Formula; System; Functional; Remark; Result
the reaction Si3H8* → SiH3SiH2SiH2* + H* on Si-terminated Mo3Si(110) precovered with 7.4 Br per nm²; 1.35 nm² cell; harmonic transition-state theory on optB88-vdW//rev-vdW-DF2; "the same calculation in rev-vdW-DF2 missed its lab check on clean surfaces' barriers; the layer rearranges into a higher form than its reference, and a lower one may exist; only an estimate, as no saddle converged"; "log10 of the site-normalized backward rate constant in s⁻¹ at unit coverages, 300 °C 4.7; log10 of the reactive sticking coefficient at 300 °C, neglecting site blocking by the layer -12.8"
the reaction SiH3Cl* → SiH2Cl* + H* on Si-terminated C54-TiSi2(111) precovered with 5.9 I per nm²; 1.36 nm² cell; harmonic transition-state theory on r2SCAN+rVV10//rev-vdW-DF2; "the same calculation in rev-vdW-DF2 missed its lab check on clean surfaces' barriers; the surface itself rearranges; the layer has a lower arrangement that the search missed; the saddle has no imaginary mode on a rigid slab; the layer rearranges into a higher form than its reference, and a lower one may exist"; log10 of the site-normalized backward rate constant in s⁻¹ at unit coverages, 300 °C 9.0
SiHSiH* → 2 SiH* on Rh(100); -; harmonic transition-state theory on rev-vdW-DF2; this method missed its lab check on barriers; log10 of the site-normalized backward rate constant in s⁻¹ at unit coverages, 300 °C 2.6
reaction Ru(C6H6)* → Ru(cyclo[CCHCHCHCHCH])* + H* on Al/Ru-terminated RuAl(110); -; harmonic transition-state theory on r2SCAN+rVV10//rev-vdW-DF2; "the same calculation in rev-vdW-DF2 missed its lab check on barriers; an adsorbate's ring lies on the surface, and has nearly left its metal; the slab's lower magnetic state isn't used"; log10 of the site-normalized backward rate constant in s⁻¹ at unit coverages, 300 °C 2.1